{"compound": "Re + Ir system (two neutral atoms in free space)", "system": "lowest-energy state found, ratio of the interatomic potential to the unscreened nuclear repulsion", "method": "scalar-relativistic r²SCAN", "remark": "not checked against measurements; lacks spin-orbit coupling, which matters here", "ratio of the interatomic potential to the unscreened nuclear Coulomb repulsion at 1.8 Å": -6e-06, "ratio of the interatomic potential to the unscreened nuclear Coulomb repulsion at 2 Å": -8.18e-05}